{"formula": "ScMgAg", "sg": "P6̄2m", "xc": "r²SCAN", "calculated E_gap [eV]": 0.00}
{"formula": "ScFe₂Co₃", "sg": "P6/mmm", "xc": "GGA-PBE", "D_calc [g cm⁻³]": 6.91, "cohesive energy Ec [eV per atom]": 4.97, "DOS at EF [per eV per atom]": 0.64}